Calculated properties

r²SCAN predicts that monoclinic VHfO$_{4}$F [C2/m] has an energy separation ΔE to the next valence band of 0.19 eV. r2SCAN+rVV10 gives C16H15NO [P1] an energy separation ΔE to the next valence band of 0.05 eV. r2SCAN+rVV10 predicts that tetragonal Bi$_{2}$Sr$_{4}$S [I4/mmm] has an energy separation ΔE to the next valence band of 0.17 eV. r2SCAN+rVV10 predicts that tetragonal AlCs$_{5}$H$_{8}$ [I-4] has an energy separation ΔE to the next valence band of 0.00 eV. r²SCAN gives Ag2P3 [C2/m] an energy separation ΔE to the next valence band of 0.04 eV. r2SCAN+rVV10 predicts that tetragonal ordered BaSe$_{0.5}$S$_{0.5}$ [I4$_{1}$/amd] has an energy separation ΔE to the next valence band of 0.00 eV. r²SCAN gives Na4MgSi2Se6 [C2] an energy separation ΔE to the next valence band of 0.10 eV. r²SCAN predicts that orthorhombic ScCuOSe [P222$_{1}$] has an energy separation ΔE to the next valence band of 0.00 eV. r2SCAN+rVV10 gives monoclinic C$_{12}$H$_{12}$N$_{2}$O$_{2}$ [C2/c] an energy separation ΔE to the next valence band of 0.00 eV. r2SCAN+rVV10 gives triclinic C$_{12}$H$_{11}$Cl$_{2}$HgNOS [P-1] an energy separation ΔE to the next valence band of 0.25 eV. r²SCAN gives Ra2(NO3)(OH)3 [P-62m] an energy separation ΔE to the next valence band of 0.44 eV. r²SCAN gives trigonal PaO$_{2}$F [P3m1] an energy separation ΔE to the next valence band of 0.97 eV. r2SCAN+rVV10 gives tetragonal ordered TlI$_{0.2}$Br$_{0.8}$ [I4/mmm] an energy separation ΔE to the next valence band of 0.52 eV. r²SCAN gives monoclinic MgLiKO$_{2}$ [C2/m] an energy separation ΔE to the next valence band of 0.03 eV. r²SCAN gives K2CdPdO4 [P2/m] an energy separation ΔE to the next valence band of 0.96 eV. r2SCAN+rVV10 gives La3AuS6 [P-1] an energy separation ΔE to the next valence band of 0.02 eV.